{"compound": "Sr4AuZn3", "space_group": "P4/mmm", "method": "r2SCAN, harmonic", "single-axis r.m.s. atomic displacement √⟨u²⟩ of Zn at T = 298 K (r2SCAN meta-GGA) [angstrom]": 0.150}